DFT results

| Compound | Space group | System | Method | Remark | Formation energy [eV/atom] | experiment |
|---|---|---|---|---|---|---|
| YAlO3 perovskite | - | - | LAK | doubtful: it includes the strain energy of another functional's geometry | -3.66 | formation enthalpy -1813.4 kJ/mol (perovskite, 298 K) |
| Pb2Si6C5Ge3 | P3m1, No. 156 | - | PET-OMAD-S (machine-learned potential) | doubtful: it includes the strain energy of another functional's geometry | 0.35 | - |
| Li3SbTe4 | P-43m | - | MACE-MPA-0+D3(BJ) (machine-learned potential) | - | -0.40 | - |
| cubic GeTe | - | - | PBEsol | - | -0.09 | GeTe (R3m): formation enthalpy -7.8 kcal/mol (298 K) |
| GaAlN2 | Cm, No. 8 | - | r2SCAN | - | -1.18 | - |
| LiBiS2 | Amm2 | - | PET-OMat-S (machine-learned potential) | - | -0.62 | - |
| CoAsO3 | R3c, No. 161 | - | PBEsol | - | -0.99 | - |
| La3LuO6 | R-3, No. 148 | - | SCAN | doubtful: it includes the strain energy of another functional's geometry | -3.87 | - |
| BaPdO2 | P4/mmm, No. 123 | - | PBE | - | -1.51 | - |
| YNbO4 | P2/c | started as P2/c | PBEsol | - | -3.30 | - |
| ScAlN2 | P3m1, No. 156 | - | MACE-MPA-0+D3(BJ) (machine-learned potential) | - | -1.60 | - |
| Fe2Co2Mn | I4mm, No. 107 | - | PBE | doubtful: it includes the strain energy of another functional's geometry | 0.27 | - |
| SnSi5Ge6 | Cm, No. 8 | - | r2SCAN | - | 0.05 | - |
| Li6PAs | P4/mmm, No. 123 | - | PBE | - | -0.47 | - |
| Nb5C2N3 | R-3m, No. 166 | - | r2SCAN | - | -0.98 | - |
| In3Ge | Fm-3m, No. 225 | - | MS2 | doubtful: it includes the strain energy of another functional's geometry | 0.11 | - |